Cr₂Si₂Th (I4/mmm) was studied in PBEsol, where its a-axis resistivity at room temperature equals 88 micro-ohm cm and its ρc(300 K) equals 120 micro-ohm cm.

Hole transport in CdCu₂SSnTe₃ (Cm) was studied in HSE06 + SOC, where its thermopower S with 1e+18 carriers/cm³ at 600 K equals 538 uV/K, its thermopower S with 1e+19 carriers/cm³ at 600 K equals 353 uV/K, its thermopower S with 1e+20 carriers/cm³ at 600 K equals 185 uV/K and its thermopower S with 1e+21 carriers/cm³ at 600 K equals 77 uV/K.